At the BEEF-vdW level, TaNb3V4Al4 (Pmm2, orthorhombic) shows an E_form of -0.22 eV atom⁻¹. At the r2SCAN level, BaFe2PAs (I4mm, tetragonal) (uniaxially strained by +1.5% along [100]) shows a frequency of the lowest Γ-point optical mode (negative values denote imaginary frequencies) of 94.98 cm-1. According to optB86b-vdW, A15 Mo3Pt (Pm-3n, cubic) has an electronic density of states near the Fermi level (within about 0.4 eV) of 1.032 states/eV per atom. At the PBEsol level, SnPtO4 (I41md, tetragonal) shows an E_form of -1.13 eV atom⁻¹. According to rVV10, ScGeSe3 (Cmc21, orthorhombic) (ε_biax = +1% in the (010) plane) has a volume per atom of 25.1 A^3/atom. According to LDA, Zr2PdGe (P4/mmm, tetragonal) has a volume per atom of 17.3 A^3/atom. At the AK13 level, In2GaAlSb4 (R3m, rhombohedral) shows a calculated Eg of 0.35 eV. At the HSE06 level, Ba2LuPO6 (Fm-3m, cubic) (+1.6% biaxial (001) strain at constant perpendicular cell length) shows a frequency of the lowest Γ-point optical mode (negative values denote imaginary frequencies) of 129.1 cm-1.